## surface reaction HCO_ads → CO_ads + H_ads on single-crystal Mo(110)
r2SCAN+rVV10//rev-vdW-DF2 results
remark: not checked against measurements
ΔE<sub>rxn</sub> (species adsorbed separately): -0.16 eV